Cu3AgMo2Te8 (F222)
functional: DFT (LDA)
remark: doubtful: it includes the strain energy of another functional's geometry
mixing enthalpy with respect to P$\bar{4}$2m Cu$_{2}$MoTe$_{4}$ and P$\bar{4}$2m Ag$_{2}$MoTe$_{4}$: 1.447 meV atom⁻¹

CuAgMoTe4 (P222)
functional: DFT (LDA)
remark: doubtful: it includes the strain energy of another functional's geometry
mixing enthalpy with respect to P$\bar{4}$2m Cu$_{2}$MoTe$_{4}$ and P$\bar{4}$2m Ag$_{2}$MoTe$_{4}$: 0.356 meV atom⁻¹

CuAg$_{3}$Mo$_{2}$Te$_{8}$ (F222)
functional: SevenNet-0 (machine-learned potential)
remark: doubtful: it includes the strain energy of another functional's geometry
mixing enthalpy with respect to P$\bar{4}$2m Cu$_{2}$MoTe$_{4}$ and P$\bar{4}$2m Ag$_{2}$MoTe$_{4}$: -2.632 meV atom⁻¹